First-principles data

A surface Cu atom (bonded to H and 9 Cu, and to Al of the adsorbate; 0.1 Å above the adsorbate-free surface's top heavy atom; one of 2 alike) beside reacted AlH3(NMe3) (split into C3H11AlN (on Cu) and H (on Cu)) on clean (111) surface of copper (areal coverage of 1.14 per square nanometer) was studied in r²SCAN on r²SCAN+rVV10 geometries (remark: other products may be lower), where its Bader charge of Cu (ground state) equals -0.04 e and its Bader charge of Cu (with the core hole, counting its charge) equals 0.50 e.